Computed values

PET-OMat-S (machine-learned potential) gives TaMoN2 [P-6m2] a frequency of the lowest Γ-point optical mode (negative values denote imaginary frequencies) of 148.8 cm⁻¹.